{"formula": "SnBr4", "sg": "P-43m", "xc": "GW (G0W0@LDA)", "calculated band gap Eg [eV]": 3.9}
{"formula": "Mo2Ni", "sg": "Fm-3m", "case": "P = 3 GPa", "xc": "PBEsol", "calculated band gap Eg [eV]": 0.0}
{"formula": "YScN2", "sg": "P4/mmm", "xc": "HSE06", "calculated band gap Eg [eV]": 1.0}
{"formula": "BePbSSe", "sg": "P3m1", "xc": "GW (G0W0@LDA)", "calculated band gap Eg [eV]": 0.9}